Calculated properties

1. boron substituting for silicon with added hydrogen close to the interface between Si₄O₅N₂ and Si(001), 1.1 Å from interface 1 on the Si side: r²SCAN (remark: one site in one model; shallow levels aren't counted) single stable charge state over the full range of EF in the Si gap 0.00 e
2. amorphous SiOₓ with x = 1.5 (modelled as Si44O66), reaction Si-Si + H2 → Si-H + H-Si of one molecule with one Si-Si bond, at one 2.36 Å bond picked for a low transition state and for a low product, with the attacked Si bonded to 2 O and 2 Si, and the leaving Si to 2 O and 2 Si at angles of 100°, 101° and 108° to the bond: PBE0-D3(BJ) on r²SCAN+rVV10 geometries (remark: the same calculation in r2SCAN+rVV10 missed its lab check on reaction energies; the glass is a bond-switching model) ΔEr with respect to the isolated gas molecule and the empty glass host (exothermic if < 0) -0.81 eV
3. beryllium interstitial in amorphous Ta₅₀Si₂₀N₃₀, optimized from starting points in the largest free-volume pockets, avg. over sites: r²SCAN (remark: a learned potential made the glass) magnetic moment of Be at the easiest hop's saddle 0 Bohr magnetons, distance from Be to its nearest atom at the easiest hop's saddle 1.91 angstrom
4. a-As₂Se₃, reaction Se-Se + H2O → Se-OH + H-Se of one molecule with one Se-Se bond, at one 2.36 Å bond picked as typical, with the attacked Se bonded to 1 Se and 1 As, and the leaving Se to 1 Se and 1 As at an angle of 108° to the bond, in the product: r²SCAN+rVV10 (remark: a learned potential made the glass) distance between the attacked and leaving Se atoms 3.60 angstrom, interatomic distance from the attacked Se center to the O of the reacting molecule 1.84 angstrom, interatomic distance between the reacting molecule's O and the migrating H 2.52 angstrom, distance of the transferred hydrogen atom from the leaving selenium atom 1.48 angstrom